Simulation summary

Within RPBE-D3//r2SCAN+rVV10, NH<sub>3</sub> on bare beta-Si<sub>3</sub>N<sub>4</sub>(10-10) (molecular adsorption, coverage 0.76 nm⁻²) (remark: not checked against measurements) is found to have an adsorption energy (negative if bound) of -1.92 eV.

benzotriazole adsorbed on hydroxylated monoclinic HfO2(-111), with 2.3 terminal OH and 2.3 bridging OH per nm² (coverage 0.76 per nm², intact) was studied in r2SCAN+rVV10 (remark: not checked against measurements), where its adsorption energy (negative if bound) equals -1.73 eV.